Computed values

r2SCAN meta-GGA gives Ti2SnO6 (No. 21) (remark: doubtful: it includes the strain energy of another functional's geometry) an energy of mixing from TiO2 and SnO2 in the P6222 structure of -11.37 meV/atom.
SevenNet-l3i5 (machine-learned potential) gives TiSn2O6 (No. 21) (remark: doubtful: the cell and its end members may not have kept one structure) an energy of mixing from TiO2 and SnO2 in the P6222 structure of -24.09 meV/atom.